First-principles data

According to LAK on r²SCAN geometries, a Ga atom (bonded to 4 O; 3.04 Å from the defect) at interstitial H (charge -1; as a hydroxyl; nearest metals In at 2.6 Å, Zn at 2.7 Å, In at 2.7 Å, Ga at 3.0 Å and Ga at 3.1 Å) in amorphous InGaZnO4 of low density (4.75 g/cm³) (remark: such values missed their lab check; a learned potential made the glass; metals trap two of the electrons, and in HSE06 such forms are almost never as stable as charge +1; the sign means little, as η is near 1) has a quadrupole coupling C_Q of ⁷¹Ga of 9.1 MHz.